First-principles data

corundum-type V2O3 [R-3c] by r²SCAN (remark: the magnetic order is undecided) -> net magnetic moment 0.00 μB per atom
Ga2SiTe [I-42d] by HSEsol -> net magnetic moment 0.00 μB per atom
Y2ScN3 [P-3m1] by r²SCAN -> net magnetic moment 0.00 μB per atom
MnCuRbSe2 [I-4m2] by r²SCAN -> net magnetic moment 0.00 μB per atom
Li2InO2F [Pmmn] by r²SCAN -> net magnetic moment 0.00 μB per atom
Be2Zr [P6/mmm] by r²SCAN -> net magnetic moment 0.00 μB per atom
ZrHf2B6 [P6/mmm] by r²SCAN -> net magnetic moment 0.00 μB per atom
TiRe3 [P63/mmc] by r²SCAN -> net magnetic moment 0.00 μB per atom
Ag2GeSeS2 [Cmc21] by r²SCAN+rVV10 -> net magnetic moment 0.00 μB per atom
Ti12KSe16 [P-1] by r²SCAN -> net magnetic moment 0.00 μB per atom
chalcopyrite-type LiPN2 by r²SCANh -> net magnetic moment 0.00 μB per atom
FeAsS [P2_1/c] by r²SCANh -> net magnetic moment 0.00 μB per atom